Calculated properties

We ran r2SCAN on HSE06 geometries on S on N's site next to a vacancy of Al in wurtzite AlN (P63mc) (charge -1, spin 1/2, about C1 symmetry, nucleus: Al with 4 N at 1.87 to 1.90 Å, 1.87 Å from the atom with the most spin) (remark: the isotropic part lacks core polarization) and found that its isotropic ²⁷Al hyperfine coupling a is -30.1 MHz and its axial ²⁷Al hyperfine coupling b (A∥ = a + 2b) is 1.03 MHz.